{"compound": "crystal of GaP with zinc doping of 10^19.45 per cm³, thermally annealed at 550 °C following 950 °C growth at anion share 0.5 under hydrogen at 10^0 bar", "method": "HSE (33% exact exchange) with charged-cell correction", "acceptor level above the valence band maximum [eV]": 0.0474}
{"compound": "cubic BN, doped with 10^19.78 cm⁻³ Be, grown at 1700 °C with anion share 0.5 and 10^−1 bar of hydrogen, annealed at 700 °C", "method": "VASP (PBEsol)", "remark": "hydrogen from H2 or its compound with the anion, whichever gives it the lower chemical potential", "acceptor level above the valence band maximum [eV]": 0.174}
{"compound": "Cu2O, doped with 10^19 cm⁻³ Li, grown at 1020 °C with anion share 0.1", "method": "VASP (PBEsol)", "acceptor level above the valence band maximum [eV]": 0.145, "log10 dopant solubility [cm^-3]": 21.35}
{"compound": "Li-doped CuGaSe2 (10^19 cm⁻³) grown at 700 °C with an anion share of 1 and a Cu share of 1", "method": "HSE (33% exact exchange)", "acceptor level above the valence band maximum [eV]": 0.0408}